First-principles data

hexagonal TiCu (No. 187), -2.4% biaxial strain in the (0001) plane
functional: r2SCAN meta-GGA
computed VBM–CBM gap: 0.0 eV

tetragonal MgSnO2 (No. 99), at 6 GPa
functional: PBEsol+D3
reciprocal of the direction-averaged inverse hole effective mass: 0.814 mₑ